{"formula": "ordered Si1.5Ge0.5C", "sg": "Cm", "xc": "r²SCAN", "density of states within about 0.4 eV of the Fermi level [states/eV per atom]": 0.117}
{"formula": "PZT 50/50 (Pb2ZrTiO6)", "sg": "P4/mmm", "case": "5 GPa, Cmmm starting geometry", "xc": "GGA-PBE", "volume [Å³ per atom]": 13.2}
{"formula": "PbTi2SnO6", "sg": "P4/mmm", "case": "at 12 GPa", "xc": "GGA-PBE", "lowest optical phonon at the zone centre (negative if imaginary) [cm⁻¹]": -150.2}
{"formula": "ferroelectric orthorhombic hafnium oxide", "case": "+3% (001) biaxial strain, out-of-plane dimension fixed", "xc": "HSE", "calculated band gap [eV]": 6.06, "measured": "unstrained HfO2 (monoclinic, P21/c): band gap = 6.0 eV (approximate)"}